Relaxed structures from a DFT study of the aqueous cleavage of the Ge-Si bond of GeH(SiH3)2-SiH3 (a cluster model of SiGe) by F⁻ with NH4⁺; 3 further explicit waters, its parts already together

They can include metastable forms and fragments. Learned potentials proposed many of the starting structures.

The reactants' complex (1 F, 1 Ge, 20 H, 1 N, 3 O and 3 Si atoms, singlet), relaxed in B3LYP-D4 in a continuum of water:
29
pbc="F F F"
Si 3.079 0.069 1.815
Ge 1.327 0.551 0.26
Si 2.056 0.081 -1.968
Si 0.668 2.841 0.457
F -2.372 -2.27 0.493
N -2.737 0.3 0.758
O -1.992 0.794 -1.944
O -1.515 -1.902 -1.929
O -0.291 -2.986 1.899
H 3.499 -1.354 1.713
H 4.256 0.929 1.525
H 2.636 0.331 3.209
H 0.116 -0.348 0.583
H 3.346 0.77 -2.234
H 1.055 0.556 -2.959
H 2.252 -1.381 -2.157
H 1.854 3.722 0.288
H -0.332 3.193 -0.586
H 0.07 3.104 1.792
H -2.124 0.701 1.474
H -2.621 -0.762 0.73
H -3.707 0.552 0.97
H -2.469 0.67 -0.18
H -1.188 1.308 -2.11
H -1.719 -0.154 -2.03
H -1.816 -2.1 -0.996
H -0.603 -2.222 -1.977
H -1.085 -2.711 1.364
H 0.356 -2.284 1.741

The products' complex (1 F, 1 Ge, 20 H, 1 N, 3 O and 3 Si atoms, singlet), relaxed in B3LYP-D4 in a continuum of water:
29
pbc="F F F"
Si -0.391 0.645 -1.399
Ge -0.156 -0.481 0.694
Si -2.141 -0.79 1.983
Si -2.303 3.354 1.414
F -1.234 -2.118 -0.648
N 0.817 -3.037 -1.903
O 3.103 -1.408 -1.362
O 3.1 0.884 0.174
O 0.911 0.733 1.731
H -1.823 0.712 -1.786
H 0.355 -0.057 -2.476
H 0.123 2.041 -1.32
H 0.883 -1.608 0.78
H -2.221 0.21 3.084
H -3.345 -0.628 1.131
H -2.167 -2.147 2.591
H -2.364 4.574 0.573
H -0.95 3.233 2.013
H -3.317 3.432 2.493
H 1.038 -3.991 -1.602
H -0.065 -2.683 -1.389
H 0.652 -3.046 -2.914
H 1.63 -2.416 -1.695
H 3.56 -1.165 -2.181
H 3.071 -0.574 -0.829
H 2.312 0.904 0.785
H 3.01 1.677 -0.375
H -2.566 2.16 0.573
H 0.476 1.589 1.86

An intermediate (1 F, 1 Ge, 20 H, 1 N, 3 O and 3 Si atoms, singlet), relaxed in B3LYP-D4 in a continuum of water:
29
pbc="F F F"
Si 0.317 -3.233 0.319
Ge -0.657 -1.049 0.22
Si -0.279 0.376 -1.671
Si 3.426 -0.909 -1.394
F -2.402 -1.62 -0.319
N 0.394 2.417 1.705
O -2.162 2.576 0.569
O 1.489 -0.119 1.085
O -3.954 0.501 0.314
H -0.696 -4.176 0.865
H 1.522 -3.26 1.182
H 0.679 -3.668 -1.053
H -1.111 -0.412 1.541
H 0.542 1.559 -1.321
H -1.602 0.832 -2.174
H 0.389 -0.397 -2.746
H 4.869 -1.354 -1.173
H 2.995 -2.077 -2.273
H 3.698 0.09 -2.516
H 0.872 1.512 1.49
H -0.566 2.43 1.278
H 0.946 3.194 1.327
H 0.318 2.529 2.722
H -2.135 3.007 -0.298
H -2.787 1.816 0.459
H 2.177 -0.331 0.348
H 1.8 -0.595 1.873
H -4.598 0.677 -0.388
H -3.482 -0.314 0.03
